K2LiAlP2 [Ibam]
functional: DD-r2SCANH
difference between the lowest direct and fundamental band gaps (E<sub>dir</sub> − E<sub>g</sub>) in DD-r2SCANH: 0.37 eV

CoSO<sub>4</sub>·H<sub>2</sub>O [C2/c, monoclinic]
functional: r2SCAN+U+rVV10
calculated smallest valence-to-conduction band separation at the same k-point: 3.69 eV

SrPtF6 [R-3m]
functional: r²SCAN
formation energy from the elements: -2.62 eV atom⁻¹

HfSeS [P2<sub>1</sub>/m, monoclinic]
functional: r2SCAN+rVV10
formation energy from the elements: -1.67 eV atom⁻¹